First-principles data

Q: What does DFT (PBEsol) give for orthorhombic Ni4PdPt3 in Pmm2?
A: The ΔHf is 0.0 eV/atom.